[HSE06] diamond (C), O–O complex (O_C–O_C), charge +1, spin 1/2, about Cs symmetry, nucleus: C with 4 C at 1.47 to 1.55 Å, 1.47 Å from the atom with the most spin, mean of 2 alike: isotropic ¹³C hyperfine coupling a = -29.3 MHz, axial ¹³C hyperfine coupling b (A∥ = a + 2b) = 1.16 MHz, net spin on the atom (in its Voronoi cell) = -0.003 electrons, net s spin on the atom (in its PAW sphere) = -0.005 electrons, net p spin on the atom (in its PAW sphere) = -0.019 electrons